{"formula": "third transition state in the aqueous oxidation of the Si-Sb bond of SiH2(OH)-SbH2 (a cluster model of antimony-doped silicon) by peracetic acid", "case": "3 further explicit waters, etchant at 1 mol/L, multistep oxidation; at this point: Si-O forms and Si-Sb breaks", "xc": "B3LYP-D4/C-PCM", "length of the Si–Sb bond to the leaving group [angstrom]": 2.820, "imaginary-mode frequency νi (magnitude) [cm-1]": 59, "d(Si–O) of the forming bond [angstrom]": 3.110, "angle between the forming bond and the leaving-group bond [degrees]": 140}
{"formula": "the first transition state in the aqueous cleavage of the Si-Sb bond of SiH2(OH)-SbH2 (a cluster model of antimony-doped silicon) by F⁻", "case": "3 further explicit waters, etchant at 1 mol/L, associative path; at this point: Si-F forms", "xc": "B3LYP-D4/C-PCM", "length of the Si–Sb bond to the leaving group [angstrom]": 2.596, "imaginary-mode frequency νi (magnitude) [cm-1]": 55, "d(Si–F) of the forming bond [angstrom]": 2.288, "angle between the forming bond and the leaving-group bond [degrees]": 77}